| formula | system | method | restoring force on AlF at 223.54 fs [eV/Å] |
|---|---|---|---|
| initially clean Al(111) with 3.6 F atoms added per nm² | recoil ejection of AlF from the surface, kick along the outward normal to the group AlF as a whole, which has 3 Al-Al and 2 Al-F bonds to the surface and whose Al lies 1.57 Å below the highest atom, 0.83 nm² cell at 0 K, one trajectory after a recoil of 5.645 eV | r2SCAN molecular dynamics | 0.05 |